Computed values

crystal	system	method	remark	result
bare TiN(100)	reaction NiCp2 → Ni(C5H5)* + C5H5* (NiCp2 = bis(cyclopentadienyl)nickel) at a full inhibitor layer of aniline (bound by aniline → C6H6N* + ½ H2; 4.5 per nm²), less one molecule per cell,, 1.78 nm² cell, gas at 10 Pa	transition-state theory on rev-vdW-DF2//r2SCAN+rVV10	not checked against measurements; from a constrained structure, not a true saddle; the final products' energy is unknown; with estimated vibrations	log10 of the net rate per site in s⁻¹ at 150 °C, ignoring competing reactions -36.7; log10 of the net rate per site in s⁻¹ at 250 °C, ignoring competing reactions -29.7; log10 of the net rate per site in s⁻¹ at 350 °C, ignoring competing reactions -24.8
pristine cubic TaN(100), distorted	reaction aniline → NHPh* + H* (by N-H scission, on the surface's metal atoms), 1.54 nm² cell	optB88-vdW//r2SCAN+rVV10	r2SCAN+rVV10 missed its lab check on barriers; a structure isn't fully relaxed; its electronic state is in doubt; the ideal slab's distortion is peculiar to this cell	activation barrier relative to the adsorbed state 1.41 eV; saddle-point energy relative to the isolated reactants -0.74 eV
clean, unfunctionalized surface of amorphous Al2O3	tricarbonyl(trimethylenemethane)ruthenium adsorbed on a full inhibitor layer of aniline (bound by aniline → C6H6N* + H*; 2.7 per nm²), 1.11 nm² cell, gas at 10 Pa	transition-state theory on optB88-vdW//r2SCAN+rVV10	not checked against measurements; one patch of a glass that a learned potential made; with estimated vibrations	log₁₀ of the equilibrium fractional surface coverage of the undissociated molecule at 250 °C, reactions excluded -2.6
amorphous SiO2 with 4.1 OH/nm²	reaction O-H* + RuCpEt(CO)2 → O-RuEt(CO)2* + CpH (RuCpEt(CO)2 = dicarbonyl(cyclopentadienyl)(ethyl)ruthenium) at a full inhibitor layer of bis(dimethylamino)dimethylsilane (bound by SiMe2(NMe2)2 + H* → SiC4H12N* + C2H7N; 2.1 per nm²), 1.45 nm² cell, gas at 10 Pa	transition-state theory on r2SCAN+rVV10	not checked against measurements; an unconfirmed saddle; one patch of a glass that a learned potential made; the separated products may be too high; the slab has a lower form; with estimated vibrations	log10 of the net rate per site in s⁻¹ at 150 °C, ignoring competing reactions -20.3; log10 of the net rate per site in s⁻¹ at 250 °C, ignoring competing reactions -16.8; log10 of the net rate per site in s⁻¹ at 350 °C, ignoring competing reactions -14.4
clean (001) surface of C54-TiSi2	reaction C2H3O2* + H2O → AcOH + OH* at a full inhibitor layer of acetic acid (bound by AcOH → C2H3O2* + H*; 3.2 per nm²), 1.57 nm² cell	RPBE//r2SCAN+rVV10	r2SCAN+rVV10 missed its lab check on layers' densities and losses; includes a rearrangement of the surface; the slab has a lower form	activation barrier relative to the adsorbed state 0.65 eV
bare W(110) surface	reaction C3H4F3S* → C3H4F3* + S* at a full inhibitor layer of CF3C2H4SH (bound by CF3C2H4SH → C3H4SF3* + ½ H2; 6.1 per nm²), 1.48 nm² cell	optB88-vdW//r2SCAN+rVV10	r2SCAN+rVV10 missed its lab check on layers' densities and losses; the products may lie far above their lowest places	reaction energy excluding product desorption -0.35 eV
amorphous HfO2 with 6.7 OH/nm²	inhibitor layer of (3-aminopropyl)triethoxysilane (bound by APTES + H* → SiC7H18NO2* + C2H6O), 1.19 nm² cell, 0.8 molecules per nm²	r2SCAN+rVV10	one patch of a glass that a learned potential made	fraction of the surface shadowed by the molecules' van der Waals spheres 0.51; largest opening diameter 5.5 Å; mean h_top of the molecules, measured from the surface 4.3 Å
bare CoSi2(111), ending in a Si-Co-Si trilayer	reaction [C5H14NSi]* + Ru(tmm)(CO)3 → [C5H14NSi]Ru(tmm)(CO)2* + CO (Ru(tmm)(CO)3 = tricarbonyl(trimethylenemethane)ruthenium) at a full inhibitor layer of (dimethylamino)trimethylsilane (bound by SiMe3(NMe2) → SiC5H14N* + H*; 2.7 per nm²), less one molecule per cell,, 1.10 nm² cell	rev-vdW-DF2//r2SCAN+rVV10	not checked against measurements; from a constrained structure, not a true saddle	saddle-point energy relative to the isolated reactants 2.25 eV; activation barrier relative to the adsorbed state 2.90 eV
bare Cu(111) surface	bis(N,N'-diisopropylacetamidinato)cobalt adsorbed, 1.48 nm² cell	RPBE//r2SCAN+rVV10	not checked against measurements; a lower, reacted state exists; the adsorbed molecule has a nearly broken bond	molecular adsorption energy, E(surface + molecule) − E(surface) − E(molecule) 2.18 eV
H-covered Ru(0001) (1 ML, fcc sites)	reaction Ru(tmm)(CO)3 → C7H5O3Ru* + H* (by C-H scission; Ru(tmm)(CO)3 = tricarbonyl(trimethylenemethane)ruthenium), 1.01 nm² cell	r2SCAN+rVV10	this method missed its lab check on barriers	activation barrier relative to the adsorbed state 1.99 eV; saddle-point energy relative to the isolated reactants 1.46 eV
disordered RuO2 layer on Ru(0001), with 3.8 OH per nm² (a model of ruthenium's native oxide), carrying the product of MoCl5 → MoCl4* + Cl*	reaction MoCl4* + H2 → MoHCl3* + HCl, 1.57 nm² cell, gas at 10 Pa	transition-state theory on optB88-vdW//r2SCAN+rVV10	not checked against measurements; its electronic state is in doubt; one patch of a glass that a learned potential made; the precursor's own reaction is doubtful	k_B T² d ln k_des/dT for the gaseous product at 250 °C 0.76 eV; lg(k_des/s⁻¹) for gaseous product desorption, T = 250 °C 8.8
bare Mo(110) surface	reaction MoO2Cl2 → MoO2Cl2* (between the inhibitors) at a full inhibitor layer of 1-octanethiol (bound by OctSH → C8H17S* + ½ H2; 5.9 per nm²), less one molecule per cell,, 1.54 nm² cell	r2SCAN+rVV10	not checked against measurements; the reference layer relaxed to a lower form	ΔE_rxn (separated reactants → adsorbed products) -3.27 eV